Calculated properties

Crystal  Space group  System  Functional  Remark  Result
ZnGaAsS  No. 160  -  derived from AMSET without the carriers' screening of phonons (r²SCAN's bands fitted to HSE06's, with spin-orbit coupling), and from the phonons' Boltzmann equation (r²SCAN+rVV10)  -  ZT_max (p-type, T = 600 K, κ_ph scaled from 300 K) 0.066
Rb2TeS4  No. 14  -  HSE06 hybrid DFT  -  volume per atom 35.8 Å^3/atom
TbCoGa5  No. 123  -  r2SCAN meta-GGA  -  density 7.94 g/cm³; E_compound − E_competing phases -2 meV/atom; electronic DOS g(E_F) 0.26 per eV per atom
Ag2HgSnSe3S(010)  No. 8  -  r²SCAN+rVV10  -  surface energy 0.45 J m⁻²
Na2ZnGeO4  No. 7  -  r2SCAN meta-GGA  -  r2SCAN-BTE κ_l ∥ a at 300 K 6.38 W/m·K; phonon thermal conductivity along b at 300 K from r²SCAN Boltzmann transport calculations 5.14 W/m·K; c-axis phonon thermal conductivity κ_ph at T = 300 K (Boltzmann transport equation, r²SCAN meta-GGA) 7.21 W/m·K; phonon mean free path at 50% cumulative lattice thermal conductivity at 300 K (BTE, r2SCAN) 59.3 nm; κ_L (avg., isotopically pure, 300 K, r2SCAN-BTE) 6.43 W/m·K; four-phonon scattering fraction for heat-carrying modes at 300 K from the Boltzmann transport equation with r2SCAN 10.1 %
Hf2CuGe4  Cmcm  (151) surface  DFT-LDA  -  electron work function 4.60 eV
CaHoV2O6  No. 4  -  r²SCAN+U  4f moments left out; the magnetic order is undecided  maximum atomic magnetic moment μ_max 1.39 μB; magnetic polarization J 0.32 T; energy gain of the FM state over the most stable alternative spin configuration 2 meV per magnetic atom
TlMn2S4  No. 10  -  r²SCAN+U  -  shear modulus 16 GPa; E-modulus 41 GPa
rock salt strontium polonide  -  -  HSE06 hybrid DFT  -  calculated minimum direct band gap 2.40 eV
Ba8Ga8O19  No. 12  -  r2SCAN meta-GGA  -  magnetic moment 0.00 μB per atom
SiAsS  No. 2  -  HSE06, on the structure from r²SCAN+rVV10, of the electrons alone, at long wavelengths  -  birefringence at the HSE06 level 0.580; refractive index from the HSE06 hybrid functional 2.541
MgHg3Te4  No. 215  -  r2SCAN meta-GGA  -  ΔH_f -0.40 eV/atom